Calculated properties

## wurtzite GaN (P63mc), B on Ga's site next to In on Ga's site, charge +1, C1 symmetry
r²SCAN results
mean distance from B to 3 N neighbours (for the defect's B): 1.523 Å
net spin moment: 1 μB